Computed values

crystal; case; functional; remark; result
In vacancy in the interface region of Al2O3 on In-terminated InP(001); 1.2 Å into the InP from interface 1, the upper cation-terminated (001) face of InP against Al2O3, at a site bonded to 2 O + 2 P; DFT-HSE06; "one site in one model; the defect moves or rebonds away from this site; a charge may be bound only by the small cell"; "net spin magnetic moment in charge state +3 0.00 Bohr magnetons; shortest distance between neighboring atoms across the vacancy, O-P, charge state +3 1.57 Å"
Si adsorbed on free-standing monolayer 1T-PtSe2; -; DFT-HSE06; "the same atoms are lower as another defect; such sites, shapes and spins missed their lab check"; "net spin polarization N_↑ − N_↓ in the +2 charge state 0.0 Bohr magnetons; d(Si–Se) to the nearest neighbour at q = +2 2.52 Å; h_Si above the outer atomic plane (q = +2) 1.34 Å; QB(Si) at q = +2 1.01 e; net spin polarization N_↑ − N_↓ in the +1 charge state 1 Bohr magnetons; d(Si–Se) to the nearest neighbour at q = +1 2.18 Å"
a Si vacancy near the interface of HfO2/SiO2 on Si0.75Ge0.25(001) strained to Si; 7.3 Å into the Si0.75Ge0.25 from interface 4, the lower (001) face of Si0.75Ge0.25 against SiO2, at a site bonded to 1 Ge + 3 Si; DFT-HSE06; "one site in one model; the carrier is trapped on other atoms nearby"; "net spin magnetic moment in charge state +1 1 Bohr magnetons; shortest distance between neighboring atoms across the vacancy, Si-Ge, charge state +1 2.97 Å; largest Hirshfeld-projected spin on any one atom, an Ge atom, charge state +1 0.42 Bohr magnetons"
oxygen-vacancy–hydrogen complex near the interface of m-HfO2(001) grown on a-SiO2; 0.7 Å into the monoclinic HfO2 from interface 1; DFT-HSE06; "one site in one model; its rebonding leaves an atom further out short of a bond"; "net spin magnetic moment in charge state 0 1 Bohr magnetons; shortest bond length of the H atom, to Hf, charge state 0 1.892 Å; partial charge of the hydrogen atom from intrinsic atomic orbitals, charge state 0 -0.31 e; largest Hirshfeld-projected spin on any one atom, an Si atom, charge state 0 0.68 Bohr magnetons"